Calculated properties

formula & symmetry & system & functional & remark & result \\
\hline
baddeleyite (ZrO2) & - & chlorine-germanium pair (Cl_O–Ge_Zr), charge 0, spin 1/2, on the O site with 3 Zr at a mean 2.09 Å, about C1 symmetry, nucleus: O with 1 Ge at 1.82 Å and 2 Zr at 2.06 to 2.17 Å, 1.82 Å from the atom with the most spin & DD-PBE0 on HSE06 geometries & this charge is never the stable one & isotropic part of the ¹⁷O hyperfine tensor -32.8 MHz; ¹⁷O dipolar hyperfine coupling T (A∥ = a_iso + 2T) -8.62 MHz; ¹⁷O quadrupole coupling constant -4.01 MHz; spin density integrated over the atom's Voronoi cell 0.050 electrons \\
sapphire (Al2O3) & - & cadmium-on-aluminum substitution (Cd_Al), charge +1, spin 1, about C3 symmetry, nucleus: O with 3 Al at 1.84 to 1.96 Å and 1 Cd at 2.04 Å, 2.8 Å from the atom with the most spin, mean of 3 alike & PBEsol on HSE06 geometries & - & isotropic part of the ¹⁷O hyperfine tensor -8.27 MHz; ¹⁷O dipolar hyperfine coupling T (A∥ = a_iso + 2T) -16.9 MHz; ¹⁷O quadrupole coupling constant -4.25 MHz; spin density integrated over the atom's Voronoi cell 0.201 electrons \\
monoclinic Ga2O3 & - & germanium-nitrogen pair (Ge_Ga–N_O), charge +1, spin 1/2, on the Ga site with 4 O at a mean 1.84 Å and the O site with 3 Ga at a mean 1.87 Å, about C1 symmetry, nucleus: O with 3 Ga at 1.85 to 1.95 Å, 2.66 Å from the atom with the most spin & DD-PBE0 on HSE06 geometries & - & isotropic part of the ¹⁷O hyperfine tensor -22.2 MHz; ¹⁷O dipolar hyperfine coupling T (A∥ = a_iso + 2T) -10.9 MHz; ¹⁷O quadrupole coupling constant 5.28 MHz; spin density integrated over the atom's Voronoi cell 0.061 electrons \\
monoclinic HfO2 & P21/c & Lu on Hf's site next to Ti on Hf's site, charge +2, spin 3/2, about C1 symmetry, nucleus: O with 1 Ti at 2.12 Å and 2 Hf at 2.24 to 2.29 Å, with the most spin & DD-PBE0 on HSE06 geometries & - & isotropic part of the ¹⁷O hyperfine tensor -15.2 MHz; ¹⁷O dipolar hyperfine coupling T (A∥ = a_iso + 2T) -40.9 MHz; ¹⁷O quadrupole coupling constant -13.6 MHz; spin density integrated over the atom's Voronoi cell 0.827 electrons \\
HfSiO4 & I41/amd & Si on Hf's site next to a vacancy of O, charge -1, spin 1/2, about C1 symmetry, nucleus: O with 1 Si at 1.61 Å and 1 Hf at 2.02 Å, 2.54 Å from the atom with the most spin & PBEsol on HSE06 geometries & - & isotropic part of the ¹⁷O hyperfine tensor -19.4 MHz; ¹⁷O dipolar hyperfine coupling T (A∥ = a_iso + 2T) -5.32 MHz; ¹⁷O quadrupole coupling constant -2.97 MHz; spin density integrated over the atom's Voronoi cell 0.042 electrons \\
ordered Hf0.5Zr0.5O2 & Pc & fluorine-tantalum pair (F_O–Ta_Hf), polar orthorhombic phase, Hf and Zr in alternate (001) planes, charge -1, spin 1/2, on the O site with 2 Hf and 2 Zr at a mean 2.19 Å, about C1 symmetry, nucleus: O with 1 Ta at 2.09 Å, 2 Zr at 2.09 to 2.10 Å and 1 Hf at 2.48 Å, 2.09 Å from the atom with the most spin & r2SCAN on HSE06 geometries & this charge is never the stable one; in a test radical the isotropic part was over 25% off the all-electron value & isotropic part of the ¹⁷O hyperfine tensor -5.17 MHz; ¹⁷O dipolar hyperfine coupling T (A∥ = a_iso + 2T) -5.65 MHz \\
tetragonal SrTiO3 & - & manganese-on-titanium substitution (Mn_Ti), charge -1, spin 2, about C1 symmetry, nucleus: O with 1 Mn at 1.92 Å, 1 Ti at 1.96 Å and 4 Sr at 2.70 to 2.79 Å, 1.92 Å from the atom with the most spin & DD-PBE0 on HSE06 geometries & some of the distortion may be the host's own & isotropic part of the ¹⁷O hyperfine tensor -0.11 MHz; ¹⁷O dipolar hyperfine coupling T (A∥ = a_iso + 2T) 1.64 MHz; ¹⁷O quadrupole coupling constant -3.22 MHz; spin density integrated over the atom's Voronoi cell 0.025 electrons \\
rutile (TiO2) & - & technetium-on-titanium substitution (Tc_Ti), charge +2, spin 1/2, about C2 symmetry, nucleus: O with 3 Ti at 1.90 to 2.04 Å, 3.57 Å from the atom with the most spin, mean of 2 alike & DD-PBE0 on HSE06 geometries & - & isotropic part of the ¹⁷O hyperfine tensor -0.03 MHz; ¹⁷O dipolar hyperfine coupling T (A∥ = a_iso + 2T) -0.66 MHz; spin density integrated over the atom's Voronoi cell 0.002 electrons \\